compound	symmetry	case	method	formation energy from the elements [eV per atom]
La3O3(PO4)	C2/m	-	DFT (r2SCAN)	-3.50
Ti4GeSi3	P21/m	-	DFT-PBEsol	-0.80
LiBa3N	C2/m	non-spin-polarized	DFT (r2SCAN)	-0.38
Ca2MgSb2	Pnma	-	r2SCAN+rVV10	-1.06